Simulation summary

According to GGA-PBE, a freestanding sheet of niobium(IV) sulfide (two layers, turned 180°, S over Nb) has a vacuum work function of 5.44 eV.
At the vdW-DF-cx level, a freestanding sheet of TiSSe (two layers, turned 180°, Se over Se) shows a vacuum work function of 5.56 eV.
According to LDA, a freestanding sheet of carbon (remark: doubtful) has a vacuum work function of 4.49 eV.
According to PBE+D3(BJ), a freestanding sheet of tantalum disulphide (two layers, turned 180°, S over a hollow) has a vacuum work function of 5.94 eV.
At the GGA-PBE level, a freestanding sheet of WSTe (two layers, parallel, S over W) (remark: doubtful) shows a vacuum work function of 3.06 eV.
At the LDA level, a freestanding sheet of CrPI (two layers, turned 180°, P over Cr) (remark: doubtful) shows a vacuum work function of 4.35 eV.
At the GGA-PBEsol level, a freestanding sheet of tantalum(IV) selenide (two layers, turned 180°, Se over a hollow) shows a vacuum work function of 5.47 eV.
At the LDA level, a freestanding sheet of ZrSeTe (two layers, parallel, Se over Se) (remark: doubtful) shows a vacuum work function of 5.12 eV.
According to PBE+D3(BJ), a sheet of SnSeTe (two layers, parallel, Te over Sn) (remark: doubtful) has a vacuum work function of 5.38 eV.
According to LDA, a freestanding sheet of GeSb2Se4 (two layers, parallel, Se over Sb) (remark: doubtful) has a vacuum work function of 4.61 eV.
According to LDA, a freestanding sheet of iron dibromide (two layers, turned 180°, Br over a deeper Br) has a vacuum work function of 5.38 eV.
At the PBE+D3(BJ) level, a sheet of NbSSe (two layers, parallel, Se over S) (remark: doubtful) shows a vacuum work function of 5.87 eV.